DFT (r2SCAN) predicts that Al3Ni4Hf (#123) has a states at Fermi level with spin-orbit coupling of 0.47 per eV per atom and a cohesive energy with spin-orbit coupling of 4.99 eV/atom.
hybrid DFT (HSE06) gives Rb3La2InO6 (C2/m) a calculated least direct gap of 4.22 eV and a calculated band gap with spin-orbit coupling of 4.18 eV.
r²SCAN+rVV10 predicts that TlCuThTe3 (Cmcm) has an energy above hull of 0.0 meV/atom, a cohesive energy of 4.26 eV/atom, a density of 7.69 g/cm³ and a formation energy with spin-orbit coupling of -0.837 eV/atom.
DFT (r2SCAN) predicts that AlYH6 (#166) has a mean Bader charge (Y) of 2.02 e, a mean Bader charge (Al) of 2.37 e and a mean Bader charge (H) of -0.73 e.
DFT (r2SCAN) gives Zn3Ag2Sr (#191) a field gradient Vzz (Zn) of 4.01 ×10²¹ V/m², a field gradient's asymmetry (Zn) of 0.68, a quadrupole coupling size (Zn) of 11.8 MHz and a highest NQR line (Zn) of 3.30 MHz.
DFT (r2SCAN) gives CoFe4Ge2 (#166) a formation energy of 0.0 eV/atom.
DFT (r2SCAN) gives RhSbAs (#14) a volume of 20 Å³/atom.
r²SCAN shifted to the HSE06 gap predicts that indium orthoniobate (#12) has an onset of direct absorption at 1 per μm of 5.45 eV, a calculated onset above band gap of 0.39 eV, an onset of direct absorption at 10 per μm of 5.62 eV, a direct absorption at 589 nm of 0.00 per μm and an efficiency of an ideal solar cell 0.5 μm thick by direct absorption of 0.0 %.
DFT (r2SCAN) gives GaCu2Ac3O9 (#164) an electron density of states mass of 1.4 m_e, an effective density of conduction states at 300 K of 4e+19 per cm³, a distance to the next conduction band of its spin of 0.86 eV, a hole mass of 0.96 m_e, a hole density of states mass of 1.6 m_e and an effective density of valence states at 300 K of 5.2e+19 per cm³.
r²SCAN+rVV10 gives CaSr2S3 (#71) an electron mass (along a) of 0.42 m_e, an electron mass (along c) of 0.42 m_e and an electron mass (along b) of 0.43 m_e.
DFT (r2SCAN) gives Y5P4Te (#71) a colour CIELAB (L*) of 64, a colour CIELAB (a*) of -1, a colour CIELAB (b*) of -2 and a colour CIELAB (C*) of 3.
DFT (r2SCAN) gives ThCr2Si2-type Rh2SrAs2 an absorption of a small sphere in water (400 to 700 nm) of 20 μm²/μm³ and an absorption of a small sphere in water (700 to 1350 nm) of 9.2 μm²/μm³.